First-principles data

TaNi4Al5(101) surface [P4/mmm, #123], d_slab = 11.2 Å by HSE06 (remark: doubtful: it includes the strain energy of another functional's geometry) => surface energy 2.39 J/m²
Cu3NiV4O14 [P1, #1] by r2SCAN => formation energy -1.92 eV per atom
Hf3CuC(110) surface [Cmcm, #63], d_slab = 9.5 Å by r2SCAN => work function 3.22 eV
NaAgV2O4F4 [P2/c, #13], Hf_V, sublattice concentration 1/8 by HSE06 => theoretical widest gap near the Fermi level 1.533 eV, theoretical gap between filled and empty levels 1.361 eV, net spin moment of the cell 1 μB, largest spin moment on one atom 0.375 μB